Within r2SCAN + spin-orbit coupling + Boltzmann transport with a constant mean free path, tetragonal YGa₆ (space group #125) (DFT-r2SCAN optimised crystal structure) (remark: the same calculation in r2SCAN missed its lab check; so anisotropic that a polycrystal's value can lie far from the mean) is found to have an ordinary weak-field Hall coefficient at 295 K (negative if electron-like) (field along a) of -5.61 ×10⁻¹⁰ m³/C, an ordinary weak-field Hall coefficient at 295 K (negative if electron-like) (field along c) of 1.14 ×10⁻¹⁰ m³/C and an ordinary weak-field Hall coefficient at 295 K (negative if electron-like) (averaged over directions) of -3.36 ×10⁻¹⁰ m³/C. LuNiPb (space group P-62m) (r2SCAN structure) was studied in LAK + Boltzmann transport with a constant relaxation time (remark: the same calculation in r2SCAN missed its lab check on Hall coefficients for a constant mean free path; so anisotropic that a polycrystal's value can lie far from the mean), where its ordinary weak-field Hall coefficient at 295 K (negative if electron-like) (field along a) equals 2.99 ×10⁻¹⁰ m³/C, its ordinary weak-field Hall coefficient at 295 K (negative if electron-like) (field along c) equals 52.7 ×10⁻¹⁰ m³/C and its ordinary weak-field Hall coefficient at 295 K (negative if electron-like) (averaged over directions) equals 19.6 ×10⁻¹⁰ m³/C. BaZnPb (space group P63/mmc) (r2SCAN structure) was studied in r2SCAN + Boltzmann transport with a constant relaxation time (remark: this method missed its lab check on Hall coefficients for a constant mean free path; a component's sign depends on the scattering that is assumed; so anisotropic that a polycrystal's value can lie far from the mean), where its ordinary weak-field Hall coefficient at 295 K (negative if electron-like) (field along a) equals 11.6 ×10⁻¹⁰ m³/C, its ordinary weak-field Hall coefficient at 295 K (negative if electron-like) (field along c) equals -317 ×10⁻¹⁰ m³/C and its ordinary weak-field Hall coefficient at 295 K (negative if electron-like) (averaged over directions) equals -98.0 ×10⁻¹⁰ m³/C. monoclinic Re₂SbO₆ (space group #15) (r2SCAN-relaxed structure, b < c < a) was studied in r2SCAN + Boltzmann transport with a constant mean free path (remark: this method missed its lab check; so anisotropic that a polycrystal's value can lie far from the mean; numerically unsure, as it hardly conducts in one direction), where its ordinary weak-field Hall coefficient at 295 K (negative if electron-like) (averaged over directions) equals -7.04 ×10⁻¹⁰ m³/C. Within LAK + Boltzmann transport with a constant relaxation time, hexagonal niobium digermanide (space group #180) (DFT-r2SCAN optimised crystal structure) (remark: the same calculation in r2SCAN missed its lab check on Hall coefficients for a constant mean free path) is found to have an ordinary weak-field Hall coefficient at 295 K (negative if electron-like) (field along a) of 1.22 ×10⁻¹⁰ m³/C, an ordinary weak-field Hall coefficient at 295 K (negative if electron-like) (field along c) of 1.71 ×10⁻¹⁰ m³/C and an ordinary weak-field Hall coefficient at 295 K (negative if electron-like) (averaged over directions) of 1.38 ×10⁻¹⁰ m³/C. Within LAK + Boltzmann transport with a constant relaxation time, B2 YMg (DFT-r2SCAN optimised crystal structure) (remark: the same calculation in r2SCAN missed its lab check on Hall coefficients for a constant mean free path; the mean Hall coefficient's sign depends on the scattering that is assumed) is found to have an ordinary weak-field Hall coefficient at 295 K (negative if electron-like) of 1.07 ×10⁻¹⁰ m³/C. hexagonal YAuSn (space group #186) (DFT-r2SCAN optimised crystal structure) was studied in PBEsol + Boltzmann transport with a constant mean free path (remark: the same calculation in r2SCAN missed its lab check; the mean Hall coefficient's sign depends on the scattering that is assumed), where its ordinary weak-field Hall coefficient at 295 K (negative if electron-like) (field along a) equals -47.4 ×10⁻¹⁰ m³/C, its ordinary weak-field Hall coefficient at 295 K (negative if electron-like) (field along c) equals 22.5 ×10⁻¹⁰ m³/C and its ordinary weak-field Hall coefficient at 295 K (negative if electron-like) (averaged over directions) equals -24.1 ×10⁻¹⁰ m³/C. Zintl phase sodium thallide (DFT-r2SCAN optimised crystal structure) was studied in LAK + Boltzmann transport with a constant mean free path (remark: the same calculation in r2SCAN missed its lab check; the lattice has imaginary phonons at 295 K in one or more functionals), where its ordinary weak-field Hall coefficient at 295 K (negative if electron-like) equals -7.81 ×10⁻¹⁰ m³/C. orthorhombic nickel diantimonide (space group #58) (at the r2SCAN equilibrium geometry, lattice constants ordered c < a < b) was studied in LAK + Boltzmann transport with a constant relaxation time (remark: the same calculation in r2SCAN missed its lab check on Hall coefficients for a constant mean free path; the mean Hall coefficient's sign depends on the scattering that is assumed), where its ordinary weak-field Hall coefficient at 295 K (negative if electron-like) (field along a) equals 2.23 ×10⁻¹⁰ m³/C, its ordinary weak-field Hall coefficient at 295 K (negative if electron-like) (field along b) equals 3.10 ×10⁻¹⁰ m³/C, its ordinary weak-field Hall coefficient at 295 K (negative if electron-like) (field along c) equals -0.263 ×10⁻¹⁰ m³/C and its ordinary weak-field Hall coefficient at 295 K (negative if electron-like) (averaged over directions) equals 1.69 ×10⁻¹⁰ m³/C. tetragonal ZrNi₂Si₂ (space group #139) (DFT-r2SCAN optimised crystal structure) was studied in r2SCAN + Boltzmann transport with a constant relaxation time (remark: this method missed its lab check on Hall coefficients for a constant mean free path), where its ordinary weak-field Hall coefficient at 295 K (negative if electron-like) (field along a) equals 1.46 ×10⁻¹⁰ m³/C, its ordinary weak-field Hall coefficient at 295 K (negative if electron-like) (field along c) equals 0.290 ×10⁻¹⁰ m³/C and its ordinary weak-field Hall coefficient at 295 K (negative if electron-like) (averaged over directions) equals 1.07 ×10⁻¹⁰ m³/C. Within r2SCAN + spin-orbit coupling + Boltzmann transport with a constant relaxation time, orthorhombic La₃Sn₇ (space group #65) (r2SCAN-relaxed structure, a < c < b) (remark: the same calculation in r2SCAN missed its lab check on Hall coefficients for a constant mean free path) is found to have an ordinary weak-field Hall coefficient at 295 K (negative if electron-like) (field along a) of 4.03 ×10⁻¹⁰ m³/C, an ordinary weak-field Hall coefficient at 295 K (negative if electron-like) (field along b) of -4.51 ×10⁻¹⁰ m³/C, an ordinary weak-field Hall coefficient at 295 K (negative if electron-like) (field along c) of 15.3 ×10⁻¹⁰ m³/C and an ordinary weak-field Hall coefficient at 295 K (negative if electron-like) (averaged over directions) of 4.95 ×10⁻¹⁰ m³/C. Sc2BC2 (space group I4/mmm) (r2SCAN structure) was studied in HSE06 + Boltzmann transport with a constant relaxation time (remark: the same calculation in r2SCAN missed its lab check on Hall coefficients for a constant mean free path; a component's sign depends on the scattering that is assumed), where its ordinary weak-field Hall coefficient at 295 K (negative if electron-like) (field along a) equals -0.446 ×10⁻¹⁰ m³/C, its ordinary weak-field Hall coefficient at 295 K (negative if electron-like) (field along c) equals -0.300 ×10⁻¹⁰ m³/C and its ordinary weak-field Hall coefficient at 295 K (negative if electron-like) (averaged over directions) equals -0.397 ×10⁻¹⁰ m³/C. hexagonal TiReSi (space group #189) (DFT-r2SCAN optimised crystal structure) was studied in LAK + Boltzmann transport with a constant mean free path (remark: the same calculation in r2SCAN missed its lab check; so anisotropic that a polycrystal's value can lie far from the mean), where its ordinary weak-field Hall coefficient at 295 K (negative if electron-like) (field along a) equals 13.4 ×10⁻¹⁰ m³/C, its ordinary weak-field Hall coefficient at 295 K (negative if electron-like) (field along c) equals 21.8 ×10⁻¹⁰ m³/C and its ordinary weak-field Hall coefficient at 295 K (negative if electron-like) (averaged over directions) equals 16.2 ×10⁻¹⁰ m³/C. Within r2SCAN + spin-orbit coupling + Boltzmann transport with a constant mean free path, Nb2Te3 (space group C2/m) (r2SCAN structure, axes b < c < a) (remark: the same calculation in r2SCAN missed its lab check; without dispersion, so weakly bound layers or chains may lie too far apart; the mean Hall coefficient's sign depends on the scattering that is assumed; so anisotropic that a polycrystal's value can lie far from the mean) is found to have an ordinary weak-field Hall coefficient at 295 K (negative if electron-like) (averaged over directions) of 6.56 ×10⁻¹⁰ m³/C. Within LAK + Boltzmann transport with a constant relaxation time, cubic lutetium dodecaboride (space group #225) (DFT-r2SCAN optimised crystal structure) (remark: the same calculation in r2SCAN missed its lab check on Hall coefficients for a constant mean free path) is found to have an ordinary weak-field Hall coefficient at 295 K (negative if electron-like) of -4.45 ×10⁻¹⁰ m³/C. orthorhombic Ca₃Ga₅ (space group #63) (crystal structure from r²SCAN, cell edges a, b, c in order of increasing length) was studied in PBEsol + Boltzmann transport with a constant mean free path (remark: the same calculation in r2SCAN missed its lab check; so anisotropic that a polycrystal's value can lie far from the mean), where its ordinary weak-field Hall coefficient at 295 K (negative if electron-like) (field along a) equals 0.095 ×10⁻¹⁰ m³/C, its ordinary weak-field Hall coefficient at 295 K (negative if electron-like) (field along b) equals 8.84 ×10⁻¹⁰ m³/C, its ordinary weak-field Hall coefficient at 295 K (negative if electron-like) (field along c) equals 8.13 ×10⁻¹⁰ m³/C and its ordinary weak-field Hall coefficient at 295 K (negative if electron-like) (averaged over directions) equals 5.69 ×10⁻¹⁰ m³/C. Pd5GaP (space group P4/mmm) (r2SCAN structure) was studied in r2SCAN + spin-orbit coupling + Boltzmann transport with a constant relaxation time (remark: the same calculation in r2SCAN missed its lab check on Hall coefficients for a constant mean free path; the lattice has imaginary phonons at 295 K in one or more functionals; the mean Hall coefficient's sign depends on the scattering that is assumed), where its ordinary weak-field Hall coefficient at 295 K (negative if electron-like) (field along a) equals 3.77 ×10⁻¹⁰ m³/C, its ordinary weak-field Hall coefficient at 295 K (negative if electron-like) (field along c) equals 0.796 ×10⁻¹⁰ m³/C and its ordinary weak-field Hall coefficient at 295 K (negative if electron-like) (averaged over directions) equals 2.78 ×10⁻¹⁰ m³/C. Within HSE06 + Boltzmann transport with a constant mean free path, alpha-divanadium carbide (r2SCAN-relaxed structure, a < c < b) (remark: the same calculation in r2SCAN missed its lab check) is found to have an ordinary weak-field Hall coefficient at 295 K (negative if electron-like) (field along a) of 9.64 ×10⁻¹⁰ m³/C, an ordinary weak-field Hall coefficient at 295 K (negative if electron-like) (field along b) of 2.94 ×10⁻¹⁰ m³/C, an ordinary weak-field Hall coefficient at 295 K (negative if electron-like) (field along c) of 5.99 ×10⁻¹⁰ m³/C and an ordinary weak-field Hall coefficient at 295 K (negative if electron-like) (averaged over directions) of 6.19 ×10⁻¹⁰ m³/C. Within PBEsol + Boltzmann transport with a constant relaxation time, hexagonal YNiIn (space group #189) (DFT-r2SCAN optimised crystal structure) (remark: the same calculation in r2SCAN missed its lab check on Hall coefficients for a constant mean free path; so anisotropic that a polycrystal's value can lie far from the mean) is found to have an ordinary weak-field Hall coefficient at 295 K (negative if electron-like) (field along a) of 1.79 ×10⁻¹⁰ m³/C, an ordinary weak-field Hall coefficient at 295 K (negative if electron-like) (field along c) of 11.5 ×10⁻¹⁰ m³/C and an ordinary weak-field Hall coefficient at 295 K (negative if electron-like) (averaged over directions) of 5.01 ×10⁻¹⁰ m³/C. Ir2Al9 (space group P21/c) (r2SCAN structure, axes a < b < c) was studied in HSE06 + Boltzmann transport with a constant relaxation time (remark: the same calculation in r2SCAN missed its lab check on Hall coefficients for a constant mean free path; a component's sign depends on the scattering that is assumed), where its ordinary weak-field Hall coefficient at 295 K (negative if electron-like) (averaged over directions) equals 1.73 ×10⁻¹⁰ m³/C. Within LAK + Boltzmann transport with a constant mean free path, ZrCuGeAs (space group P4/nmm) (r2SCAN structure) (remark: the same calculation in r2SCAN missed its lab check; a component's sign depends on the scattering that is assumed; so anisotropic that a polycrystal's value can lie far from the mean) is found to have an ordinary weak-field Hall coefficient at 295 K (negative if electron-like) (field along a) of -16.8 ×10⁻¹⁰ m³/C, an ordinary weak-field Hall coefficient at 295 K (negative if electron-like) (field along c) of -0.626 ×10⁻¹⁰ m³/C and an ordinary weak-field Hall coefficient at 295 K (negative if electron-like) (averaged over directions) of -11.4 ×10⁻¹⁰ m³/C. Within r2SCAN + spin-orbit coupling + Boltzmann transport with a constant mean free path, monoclinic molybdenum diarsenide (space group #12) (r2SCAN-relaxed structure, b < c < a) (remark: the same calculation in r2SCAN missed its lab check; a component's sign depends on the scattering that is assumed; so anisotropic that a polycrystal's value can lie far from the mean) is found to have an ordinary weak-field Hall coefficient at 295 K (negative if electron-like) (averaged over directions) of -2.18 ×10⁻¹⁰ m³/C. Within LAK + Boltzmann transport with a constant mean free path, monoclinic Rh₂Ga₉ (space group #7) (r²SCAN meta-GGA geometry, axes labelled c, a, b from longest to shortest) (remark: the same calculation in r2SCAN missed its lab check) is found to have an ordinary weak-field Hall coefficient at 295 K (negative if electron-like) (averaged over directions) of -1.82 ×10⁻¹⁰ m³/C. Within r2SCAN + spin-orbit coupling + Boltzmann transport with a constant relaxation time, NaCl-type lutetium bismuthide (DFT-r2SCAN optimised crystal structure) (remark: the same calculation in r2SCAN missed its lab check on Hall coefficients for a constant mean free path; without dispersion, so weakly bound layers or chains may lie too far apart; the mean Hall coefficient's sign depends on the scattering that is assumed) is found to have an ordinary weak-field Hall coefficient at 295 K (negative if electron-like) of 7.53 ×10⁻¹⁰ m³/C.